crystal	symmetry	system	theory	ionization potential [eV]
elpasolite Rb2KFeF6	-	(100) surface	r²SCAN+U	5.63
As3 Ga5 Te3	No. 8	(010) surface	r2SCAN	5.30
Cd1 Ni2 O4	No. 141	(103) surface	r²SCAN+U+rVV10	5.77
MgSiAsP	I212121	(012) surface	r²SCAN+rVV10	5.46
O6 Sn2 Ti1	No. 136	(110) surface	r2SCAN	7.70
Rb2WSe4	Pnma	(001) surface	r²SCAN+rVV10	4.86
Ge1 In2 S1	No. 122	(110) surface	r2SCAN	5.00
C1 F5 N1 O1 S1	No. 2	(001) surface	r²SCAN+rVV10	8.76
Cd1 Cu2 Ge1 S2 Se2	No. 5	(100) surface	r2SCAN	5.03
α-SrCN2	-	(100) surface	r²SCAN+rVV10	4.89
Gd3 O36 Ta12 Y1	No. 8	(010) surface	r2SCAN	6.78
scheelite LaNbO4	-	(010) surface	r2SCAN	7.15